Ca2MnTc3O9 (space group Pnma); r2SCAN+U; cell volume per atom: 11.3 Å^3/atom
Co(CO3)F (space group C2/c); r2SCAN+U+rVV10; cell volume per atom: 10.4 Å^3/atom
KBi2 (space group C2/m); r2SCAN+rVV10; cell volume per atom: 38.2 Å^3/atom
Nd2Zr3N3 (space group P2/c); r²SCAN; cell volume per atom: 17.4 Å^3/atom
CaAuGaO4 (space group P21/c); r²SCAN; cell volume per atom: 12.6 Å^3/atom
MoSi2O7 (space group Pnc2); r2SCAN+rVV10; cell volume per atom: 13.9 Å^3/atom
RbBaFe3O6 (space group C2221); r²SCAN; cell volume per atom: 18.5 Å^3/atom
diiron nickel tetraoxide (space group Imma); r²SCAN; cell volume per atom: 10.3 Å^3/atom